Calculated properties

Crystal & Symmetry & Functional & Density of electronic states g(E) within roughly 0.4 eV on either side of the Fermi level [states/eV per atom] \\
\hline
monoclinic IrPt3Si4 & Cm & DFT (r2SCAN) & 0.214 \\